Calculated properties

- a-Ge0.15As0.05Sb0.3Se0.5: r2SCAN+rVV10 (remark: a learned potential made the glass) density 5.044 g/cm³, Young's modulus 21.8 GPa, mean coordination 2.70, mean bond length 2.580 Å, formation energy -0.133 eV/atom
- a-Si0.64Ge0.27Y0.09O1.955: r²SCAN (remark: a learned potential made the glass) static dielectric constant 5.61
- a-Ta0.5Bi0.26Nb0.24O2.24: r2SCAN+rVV10 (remark: a learned potential made the glass) density 7.000 g/cm³, Young's modulus 71.6 GPa, mean coordination of the cations 5.69, mean bond length 2.066 Å, formation energy -2.66 eV/atom
- a-Zr0.61Ti0.39O2: r2SCAN with HSE06's shift (remark: a learned potential made the glass) calculated Tauc gap 4.30 eV, refractive index at 633 nm 2.279
- a-As–S (40 at.% As and 60 at.% S): HSE06 (remark: a learned potential made the glass) calculated gap without tail states 2.65 eV
- Zr0.5Ti0.21Nb0.1B0.19 metallic glass: r²SCAN (remark: a learned potential made the glass) density 6.133 g/cm³, mean bond length 2.944 Å, formation energy -0.0710 eV/atom
- a-Si0.35Te0.5Se0.15: r²SCAN (remark: a learned potential made the glass) static dielectric constant 8.58
- a-P0.14Se0.86: r2SCAN+rVV10 (remark: a learned potential made the glass) density 4.035 g/cm³, Young's modulus 13.4 GPa, mean coordination 2.14, mean bond length 2.325 Å, formation energy 0.0680 eV/atom
- amorphous Si50K30B13Na7 oxide: r2SCAN+rVV10 (remark: a learned potential made the glass) mean bond length 2.179 Å, formation energy -2.73 eV/atom
- a-Ge0.2As0.07Te0.34S0.39: r²SCAN (remark: a learned potential made the glass) static dielectric constant 11.5
- a-Si–Te–Se (30 at.% Si, 50 at.% Te and 20 at.% Se): r2SCAN with HSE06's shift (remark: a learned potential made the glass; this method failed a lab check: Tauc gap, between like materials) calculated Tauc gap 1.30 eV
- a-H-N-Si-C (18 at.% N, 17 at.% Si and 15 at.% C, balance H, 1.943 g/cc): r2SCAN+rVV10 (remark: a learned potential made the glass) Young's modulus 90.7 GPa, mean bond length 1.766 Å, formation energy -0.431 eV/atom, pressure 1.7 GPa
- amorphous silicon calcium aluminum oxynitride (Ca/(Si+Ca+Al) = 0.28, Al/(Si+Ca+Al) = 0.08, N/(N+O) = 0.4): r²SCAN (remark: a learned potential made the glass) static dielectric constant 9.39
- a-H-N-B-Si (31 at.% N, 22 at.% B and 15 at.% Si, balance H, 1.967 g/cc): r²SCAN (remark: a learned potential made the glass) static dielectric constant 5.34
- a-Ge0.15Sb0.25Se0.6: r2SCAN with HSE06's shift (remark: a learned potential made the glass; this method failed a lab check: Tauc gap, between like materials) calculated Tauc gap 1.51 eV
- a-Ge0.46Si0.15Te0.05Se0.34: r²SCAN (remark: a learned potential made the glass) static dielectric constant 15.8